compound & symmetry & method & result & experimental value \\
\hline
K2PtCl6-type Rb$_{2}$TeCl$_{6}$ & - & r²SCAN+rVV10 & calculated density 3.25 g/cm3; E$_{hull}$ (compound itself excluded from the hull) -87 meV atom⁻¹; cohesive energy (E$_{coh}$) 2.90 eV/atom & density = 3.144 g/cm³ (K2PtCl6 type, 298 K, under toluene, pycnometry) \\
Si$_{2}$H$_{4}$O(OH)F & P1 & r²SCAN+D4 & calculated density 1.57 g/cm3 & - \\
ScMgTl & P6$_{3}$/mmc & r2SCAN & calculated density 6.80 g/cm3; E$_{hull}$ (compound itself excluded from the hull) 18 meV atom⁻¹; cohesive energy (E$_{coh}$) 2.88 eV/atom; density of states at the Fermi energy 0.57 per eV per atom & - \\
Fe2TiCl6 & C2/m & r²SCAN+U+rVV10 & calculated density 3.13 g/cm3; E$_{hull}$ (compound itself excluded from the hull) 17 meV atom⁻¹ & - \\
SeSCl$_{2}$ & R3 & r²SCAN+D4 & calculated density 2.03 g/cm3 & - \\
CuFe(CO$_{3}$)$_{2}$ & R-3 & r2SCAN & calculated density 4.22 g/cm3; E$_{hull}$ (compound itself excluded from the hull) 12 meV atom⁻¹; cohesive energy (E$_{coh}$) 5.40 eV/atom & - \\
KBiTi2O6 & Amm2 & r²SCAN+rVV10 & calculated density 6.01 g/cm3; E$_{hull}$ (compound itself excluded from the hull) -14 meV atom⁻¹; cohesive energy (E$_{coh}$) 5.77 eV/atom & K0.5Bi0.5TiO3 (alloy, tetragonal, P4mm): density = 5.77 g/cm³ (ceramic, 298 K, X-ray density, powder XRD Rietveld) \\
Cs$_{2}$TlBiSb$_{2}$ & R3m & r²SCAN+rVV10 & calculated density 6.61 g/cm3; E$_{hull}$ (compound itself excluded from the hull) 12 meV atom⁻¹; cohesive energy (E$_{coh}$) 2.42 eV/atom; density of states at the Fermi energy 0.24 per eV per atom & - \\